First-principles data

With rev-vdW-DF2, we obtain for surface decomposition of SiF2I2* to SiF2I* + I* on the Si termination of NiSi2(111) (remark: this method missed its lab check) an activation energy from the adsorbed reactant of 0.26 eV and an apparent activation energy relative to the gas-phase reactant of -0.23 eV.